When β-Sn3N4 is calculated with PET-MAD-S 1.6 (machine-learned potential), the formation energy is 0.20 eV per atom.

We ran LDA on Rb2SrCd2O4 (C2/m) (remark: without LO-TO splitting) and found that its highest zone-center phonon is 513 cm⁻¹.